Q: What does hybrid DFT (HSE06) give for Li₂InGaO₄ (I-4) (6 GPa) (remark: without LO-TO splitting)?
A: The highest-frequency Γ mode without LO–TO splitting is 697 cm⁻¹.

Q: What does HSE06+D3(BJ) give for InGaSe₂I₂ (Cm) (+1.5% (010) biaxial strain, out-of-plane dimension fixed) (remark: without LO-TO splitting)?
A: The highest-frequency Γ mode without LO–TO splitting is 268 cm⁻¹.

Task: estimate the DFT (LDA) result for Hf₃Nb₅Ru₄ (I4/mmm).
Answer: DOS near E_F (about ±0.4 eV) 0.840 states/eV per atom

Task: estimate the r²SCAN+D3(BJ)-ATM result for KAgC₂ (P4/mmm) (under biaxial strain of -0.75% in the (110) plane).
Answer: mean atomic volume 23.1 Å^3/atom